We ran SevenNet-l3i5 (machine-learned potential) on the neutral V$_{La}$ defect in In$_{2}$LaMg$_{6}$ [P4/mmm] (36-atom supercell, elemental reference states) and found that its formation energy is 2.7 eV.

When the neutral Te$_{i}$ defect in Hf$_{3}$S$_{2}$Se$_{3}$Te [Cm] (27-atom supercell, elemental reference states) is calculated with r2SCAN+D3(BJ)-ATM+SOC (remark: doubtful: it includes the strain energy of another functional's geometry), the formation energy is 2.7 eV.